Compound  Space group  Method  Remark  ΔH_mix from the Im-3m end members W and In [meV per atom]
InW3  No. 225  PET-MAD-S 1.6 (machine-learned potential)  doubtful: the cell and its end members may not have kept one structure  588.8